Computed values

Q: What does DFT-PBE give for SrMoO4 in I41/amd?
A: The ΔE_f is -2.57 eV/atom.
Measurements on SrMoO4 (I41/a) find a formation enthalpy of -2.673 eV/atom (298 K).

Q: What does DFT-r2SCAN give for tetragonal Na2BaTa2O7 in No. 107?
A: The ΔE_f is -2.91 eV/atom.

Q: What does DFT-HSE06 give for Mg3N2 in P42/nmc?
A: The ΔE_f is -0.61 eV/atom.
As measured, Mg3N2 (Ia-3) has a formation enthalpy of -110.24 kcal/mol (298.15 K).

Q: What does r²SCAN+U give for rhombohedral NiFe2TiO6 in No. 146?
A: The ΔE_f is -2.06 eV/atom.

Q: What does r²SCAN+rVV10 give for K3Sc4NbO10 in P1?
A: The ΔE_f is -3.21 eV/atom.

Q: What does r²SCAN+U give for KNi2F7 in Imma?
A: The ΔE_f is -2.14 eV/atom.

Task: estimate the DFT-r2SCAN result for tetragonal PmRhIn5 in No. 123.
Answer: ΔE_f -0.58 eV/atom

Q: What does DFT-PBE give for PtIn4 in I41/amd?
A: The ΔE_f is -0.24 eV/atom.

Task: estimate the DFT-r2SCAN result for Th2Mn3Ge2C2 in I4/mmm.
Answer: ΔE_f -0.44 eV/atom

Task: estimate the DFT-r2SCAN result for FePtO4 in Cmmm.
Answer: ΔE_f -1.00 eV/atom

Task: estimate the DFT-r2SCAN result for RbCo5In6 in P6/mmm.
Answer: ΔE_f 0.14 eV/atom

Task: estimate the r²SCAN+rVV10 result for trigonal RbNbTeO6 in No. 149.
Answer: ΔE_f -2.01 eV/atom

Task: estimate the DFT-r2SCAN result for CaO2 in C2/c.
Answer: ΔE_f -2.16 eV/atom
Experimentally, CaO2 (C11, I4/mmm) has a formation enthalpy of -652.7 kJ/mol (298.15 K).

Q: What does DFT-PBE give for CsI in Cmcm?
A: The ΔE_f is -1.54 eV/atom.
Experiment gives CsI (CsCl type, Pm-3m) a formation enthalpy of -347 kJ/mol.

Q: What does DFT-r2SCAN give for CaIr4Be2Zn2 in I4/mmm?
A: The ΔE_f is -0.31 eV/atom.

Q: What does DFT-r2SCAN give for monoclinic Zn2AlGe2As5 in No. 5?
A: The ΔE_f is -0.29 eV/atom.